Formula  Space group  Theory  Result
Ta2Nb5Pt  I4/mmm, tetragonal  DFT-r2SCAN  shear modulus G 74.3 GPa; Young's modulus E 199 GPa; negative ratio of transverse to axial strain 0.34; crystallographic density D_x 12.1 g/cc; bulk modulus 203 GPa; A_U 0.02
K2Bi(IO3)5  Aem2, orthorhombic  r2SCAN shifted to the HSE06 gap with spin–orbit coupling  direct absorption onset at α = 1 μm⁻¹ 4.08 eV; theoretical absorption threshold measured from the band-gap energy 0.12 eV; direct absorption onset at α = 10 μm⁻¹ 4.39 eV; α_dir(589 nm) 0.00 per μm; photovoltaic efficiency limit of a 0.5 μm film from direct optical transitions 0.0 %
FePd9Sb2  P4/mmm, tetragonal  r2SCAN with spin–orbit coupling  anisotropy constant K -0.16 MJ/m³; magnetic anisotropy energy (MAE) -0.18 meV per magnetic atom; spin magnetization μ₀M 0.28 T
CaRh2Ga2  I4/mmm, tetragonal  DFT-r2SCAN  product of resistivity and electron mean free path along the least favourable axis 41.6 ×10⁻¹⁶ Ω m²
Sc2GaAs  Cmcm  DFT-r2SCAN  shear modulus G 53.2 GPa; Young's modulus E 132 GPa; negative ratio of transverse to axial strain 0.24; crystallographic density D_x 4.78 g/cc; bulk modulus 84.1 GPa; A_U 0.41
BaMg5In2  Immm, orthorhombic  DFT-r2SCAN  Fermi-level DOS projected onto Ba 5d orbitals (per eV per Ba atom) 0.58; Fermi-level DOS projected onto In 5s orbitals (per eV per In atom) 0.031; Fermi-level DOS projected onto In 5p orbitals (per eV per In atom) 0.62
Y4CO2N  I4/mmm, tetragonal  DFT-r2SCAN  Fermi-level DOS projected onto Y 4d orbitals (per eV per Y atom) 0.28; Fermi-level DOS projected onto C 2p orbitals (per eV per C atom) 0.13; Fermi-level DOS projected onto O 2p orbitals (per eV per O atom) 0.027; Fermi-level DOS projected onto N 2p orbitals (per eV per N atom) 0.061
SrRhO3  Cmcm, orthorhombic  DFT-r2SCAN  shear modulus G 84.9 GPa; Young's modulus E 218 GPa; negative ratio of transverse to axial strain 0.28; crystallographic density D_x 6.55 g/cc; bulk modulus 163 GPa; A_U 0.42
Rb2KMgF6  I4/m, tetragonal  DFT-r2SCAN  E_form -2.90 eV atom⁻¹
C10H14N8O4S2  P21/c, monoclinic  r2SCAN+rVV10  energy above the ground-state hull 243 meV per atom; E_coh 4.57 eV atom⁻¹; crystallographic density D_x 1.70 g/cc
Cs2HgIn2Cl6  P-1  r2SCAN+rVV10  number of electrons in occupied 5p states per In atom 1.5; number of electrons in occupied 3p states per Cl atom 5.5; band center ε_3p − E_VBM of occupied Cl states -2.24 eV
HgPu(PO4)2  C2/m  DFT-r2SCAN  electron density-of-states effective mass 4.7 m0; conduction band effective density of states N_c at 300 K 2.6e+20 cm⁻³; ΔE to next CB (same spin) 0.29 eV; ΔE from CBM to opposite-spin CBM 1.00 eV; effective mass of holes 2.5 m0; valence-band density-of-states effective mass 3.2 m0